Computed values

Task: estimate the r2SCAN result for cubic vanadium monocarbide (+2% biaxial strain in the (001) plane) (remark: without LO-TO splitting).
Answer: top zone-centre optical mode 558 cm-1

Task: estimate the MACE-MPA-0 (machine-learned potential) result for ZnCaO2 (P-6m2).
Answer: compression modulus 100 GPa